{"formula": "tetragonal LaYIn₆", "sg": "P4/mmm, no. 123", "case": "substitutional zinc impurity at the indium site (ZnIn) (next to 8 In, 2 La and 2 Y), 1 in 24", "xc": "r²SCAN+D3(BJ)", "substitutional energy [eV]": 0.57}
{"formula": "hexagonal CaZnSn(101̄0) surface", "sg": "P6₃mc, no. 186", "case": "8.0 Å film", "xc": "hybrid DFT (HSE06)", "remark": "doubtful: it includes the strain energy of another functional's geometry", "surface energy γ [J/m^2]": 1.18}
{"formula": "cubic Laves phase TiCo₂", "case": "substitutional zinc impurity at the titanium site (ZnTi), 1 in 8", "xc": "MS1", "remark": "doubtful: it includes the strain energy of another functional's geometry", "substitutional energy [eV]": 1.12}
{"formula": "tetragonal Ba₂LiAgCu₂As₄", "sg": "P4̄m2, no. 115", "xc": "DFT (r2SCAN)", "ρ [g/cm³]": 6.404, "mean nearest-neighbour distance [angstrom]": 2.735, "mean separation ⟨d⟩ between silver and its 4 closest neighbors [angstrom]": 2.719, "mean separation ⟨d⟩ between lithium and its 4 closest neighbors [angstrom]": 2.719}